Simulation summary

orthorhombic CsNaTiO3 in Cmcm / r2SCAN / optical dielectric constant calculated with r2SCAN 3.42
cubic Dy3Sb5O12 in I-43m / r2SCAN / modulus of elasticity in shear 48 GPa / Young's modulus of elasticity 118 GPa
1T-chromium ditelluride / rev-vdW-DF2 / E_form -0.17 eV atom⁻¹
orthorhombic Na2CuAs in Cmcm / r2SCAN+rVV10 / elongation of the Wulff shape 1.48 / flatness of the minimum-surface-energy crystal shape 1.23 / area fraction of the dominant facet family in the Wulff shape 36 % / mean specific surface energy of the Wulff polyhedron 0.67 J/m^2 / formation energy ΔE_f for a 5 nm crystallite -0.344 eV atom⁻¹ / equilibrium crystal shape (ECS) sphericity Ψ 0.89
2H-BaNiO3 in P63/mmc / r2SCAN+U / elongation of the Wulff shape 2.43 / flatness of the minimum-surface-energy crystal shape 1 / area fraction of the dominant facet family in the Wulff shape 71 % / mean specific surface energy of the Wulff polyhedron 0.89 J/m^2 / formation energy ΔE_f for a 5 nm crystallite -1.771 eV atom⁻¹ / equilibrium crystal shape (ECS) sphericity Ψ 0.85
orthorhombic Y2ZrN in Immm / r2SCAN+rVV10 / bulk modulus B 83 GPa
hexagonal LiPt3B in P-62m / r2SCAN / elongation of the Wulff shape 1.09 / flatness of the minimum-surface-energy crystal shape 1 / area fraction of the dominant facet family in the Wulff shape 33 % / mean specific surface energy of the Wulff polyhedron 1.709 J/m^2 / formation energy ΔE_f for a 5 nm crystallite -0.371 eV atom⁻¹ / equilibrium crystal shape (ECS) sphericity Ψ 0.96
Lu3SbO7 in Cmcm / r2SCAN / theoretical minimum vertical gap between the valence and conduction bands 3.70 eV
monoclinic AgZnInS3 in Cm / r2SCAN / net magnetic moment μ 0.00 μB per atom
rhombohedral MgCrTi(PO4)3 in R3c / r2SCAN+U / bulk modulus B 142 GPa
LaScSb in I4/mmm, pair: La Sc / PET-OMATPES, in a cluster expansion on structures that the potential relaxed and DFT didn't / antisite fraction at 1000 K from an MLIP-based cluster expansion 0.1 % / ordering energy ΔE_ord (CE trained on ML potential energies) 160 meV per atom
Co2TiGa in Fm-3m, vacancy: Co / r2SCAN, with the LDA for the positron / bulk positron lifetime 104 ps / probability of finding the positron within 2 Å of the vacant cobalt site 82 %
monoclinic CaYF5 in C2/c / r2SCAN / net magnetic moment μ 0.00 μB per atom
tetragonal Mg2Zr2Ag (001) surface in I4/mmm, sites: 1 / RPA, on RPBE's structures / RPA adsorption energy of H -0.16 eV
orthorhombic Y3Ni6Sn5 in Immm, neutral point defect Vac_Ni / r2SCAN / vacancy-induced change in total magnetic moment 0.00 μB
orthorhombic GeAsSe in Pnna, point defect Ni_i / r2SCAN+rVV10, against HSE06's band edges / defect donor level below the conduction band edge 1.28 eV / energy separation between the deepest defect level and the nearest band edge 0.99 eV
L21 Pd2MnIn (331) surface / r2SCAN / work function Φ 4.25 eV
tetragonal Y4Ga2N in I4/mmm / r2SCAN+rVV10 / net magnetic moment μ 0.00 μB per atom
monoclinic Gd(OH)S in P21/m / HSE06 / theoretical E_gap 3.71 eV
trigonal BaLa4Ti4O15 in P3c1 / r2SCAN / E_form -3.60 eV atom⁻¹
rhombohedral HgGaSbTe in R3m / r2SCANh / theoretical E_gap 0.27 eV
Hf2(CN2)N2 in P-3m1, B on N's site / the study of a defect (r2SCAN, along one configuration coordinate) / defect emission linewidth (FWHM) at room temperature 0.59 eV / Huang-Rhys factor of the defect 9.6
hexagonal CuSb (10-11) surface in P63/mmc / PBEsol / specific surface energy 0.75 J/m^2
monoclinic HfNbC2 in C2/m / r2SCAN / net magnetic moment μ 0.00 μB per atom
monoclinic K3Os2O8 in C2/m / r2SCAN / V/N 17.0 Å³/atom
Ti9SnO20 in C2/m, Ta on Ti's site / the study of a defect (r2SCAN, against HSE06's band edges, with one trapped carrier's self-interaction removed) / E_f(defect) at E_F = (E_V + E_C)/2 for the most favorable chemical potentials -0.96 eV
Ba4CaZr5O15 in P4/mmm / HSE06 / theoretical E_gap 4.65 eV
LiTaO2 in P63/mmc, (0001) surface, slab: large / the study of adsorption in HSE06+D4 (starting from r2SCAN's structures) / HSE06-D4 adsorption energy of H2O -0.95 eV / HSE06-D4 adsorption energy of NH3 -0.79 eV / HSE06-D4 relative adsorption energy ΔΔE_ads(H2O − NH3) -0.15 eV
tetragonal KCdAs in P4/nmm / r2SCAN / optical dielectric constant calculated with r2SCAN 8.46
monoclinic Sr8Ga8O19 (120) surface in Cm / r2SCAN (remark: may be polar) / specific surface energy 1.16 J/m^2
tetragonal BaAu2Zn2 in P4/nmm / r2SCAN+rVV10 / theoretical E_gap 0.00 eV
monoclinic Na2SnSe3 in P21/c / PBEsol / E_form -0.75 eV atom⁻¹